Calculated properties

Formula, Space group, Functional, Result
rhombohedral francium manganese oxide Fr3Mn2O8, "R-3m, #166", r2SCAN+U, Mn–O nearest-neighbor distance 1.61 Å; Fr–O nearest-neighbor distance 3.15 Å
C26H20Mn2N4O12P2, P-1, r2SCAN+rVV10, Mn–O nearest-neighbor distance 2.12 Å
Ta4MoMn, P4/mmm, DFT-r2SCAN, Ta–Mn nearest-neighbor distance 2.68 Å; Ta–Mo nearest-neighbor distance 2.75 Å
tetragonal LaCmO2Cl2, "P4mm, #99", DFT-r2SCAN, shortest Cm–O bond length 2.34 Å; La–O nearest-neighbor distance 2.38 Å; shortest Cm–Cl bond length 3.12 Å; La–Cl nearest-neighbor distance 3.15 Å
CaRuIrC2, I-4m2, DFT-r2SCAN, Ir–C nearest-neighbor distance 2.08 Å; Ru–C nearest-neighbor distance 2.08 Å; Ca–C nearest-neighbor distance 3.12 Å
orthorhombic RuI2Cl2, "Cmmm, #65", r2SCAN+rVV10, Ru–Cl nearest-neighbor distance 2.36 Å; Ru–I nearest-neighbor distance 2.68 Å
orthorhombic plutonium osmium hydride PuOsH5, "Cmcm, #63", DFT-r2SCAN, Os–H nearest-neighbor distance 1.70 Å; Pu–H nearest-neighbor distance 2.34 Å
monoclinic Ag3PdBr2Cl6, "C2/m, #12", DFT-r2SCAN, Pd–Cl nearest-neighbor distance 2.33 Å; Ag–Br nearest-neighbor distance 2.62 Å